| compound | symmetry | theory | result |
|---|---|---|---|
| monoclinic calcium tin selenide CaSn5Se6 | C2/m | r2SCAN+SOC | valence-band spin splitting 0.00 meV; valence-band spin-splitting coefficient α 0.00 eV Å; conduction-band spin splitting 0.00 meV; conduction-band spin-splitting coefficient α 0.00 eV Å |
| trigonal RbK2ScV2O8 | P-3m1 | r2SCAN+SOC | valence-band spin splitting 0.00 meV; valence-band spin-splitting coefficient α 0.00 eV Å; conduction-band spin splitting 0.00 meV; conduction-band spin-splitting coefficient α 0.00 eV Å |
| tetragonal C3H2O4 | P41212 | r2SCAN+SOC | valence-band spin splitting 2 meV; conduction-band spin splitting 0.00 meV |
| Cs3RbMg2Cl8 | P-3m1 | r2SCAN+SOC | valence-band spin splitting 0.00 meV; valence-band spin-splitting coefficient α 0.00 eV Å; conduction-band spin splitting 0.00 meV; conduction-band spin-splitting coefficient α 0.00 eV Å |
| triclinic C12H20Cl2PdS2 | P-1 | r2SCAN+SOC | valence-band spin splitting 0.00 meV; valence-band spin-splitting coefficient α 0.00 eV Å; conduction-band spin splitting 0.00 meV; conduction-band spin-splitting coefficient α 0.00 eV Å |
| tetragonal copper gallium selenide CuGa5Se8 | P-42m | r2SCAN+SOC | valence-band spin splitting 0.00 meV; conduction-band spin splitting 0.00 meV; conduction-band spin-splitting coefficient α 0.10 eV Å |
| Cs2RbSb2Br9 | P-3m1 | r2SCAN+SOC | valence-band spin splitting 0.00 meV; valence-band spin-splitting coefficient α 0.00 eV Å; conduction-band spin splitting 0.00 meV; conduction-band spin-splitting coefficient α 0.00 eV Å |
| tetragonal Cs4OI2 | I4/mmm | r2SCAN+SOC | valence-band spin splitting 0.00 meV; valence-band spin-splitting coefficient α 0.00 eV Å; conduction-band spin splitting 0.00 meV; conduction-band spin-splitting coefficient α 0.00 eV Å |